formula & symmetry & case & method & remark & E$_{strain}$ at shear strain γ = 10.5% [meV atom⁻¹] & E$_{strain}$ at shear strain γ = 11.4% [meV atom⁻¹] & E$_{strain}$ at shear strain γ = 12.2% [meV atom⁻¹] & E$_{strain}$ at shear strain γ = 14% [meV atom⁻¹] \\
\hline
platinum dialuminide & Fm-3m, cubic & fluorite, sheared on the (111) plane in the [1-10] direction, all other stresses relaxed to zero & r²SCAN & past the first instability in r2SCAN & 20.7 & 23.6 & 26.7 & 32.4 \\